First-principles data

Calculations on the Lu–W complex (Lu<sub>Hf</sub>–W<sub>Hf</sub>) in monoclinic hafnium dioxide in P2<sub>1</sub>/c, No. 14 (charge 0, spin 1/2, about C1 symmetry, nucleus: Lu with 7 O at 2.14 to 2.33 Å, part of the defect, 3.3 Å from the atom with the most spin) with DD-PBE0 on HSE06 geometries yield an integrated spin magnetization in the atom's Voronoi volume of 0.001 electrons.

Calculations on the Si self-interstitial (Si<sub>i</sub>) in beta-carborundum (3C polytype, charge +3, spin 1/2, about C3v symmetry, nucleus: C with 4 Si at 1.87 to 1.91 Å, 4.73 Å from the atom with the most spin, mean of 3 alike) with r2SCAN on HSE06 geometries (remark: the cell is far too small for this state) yield an integrated spin magnetization in the atom's Voronoi volume of 0.004 electrons.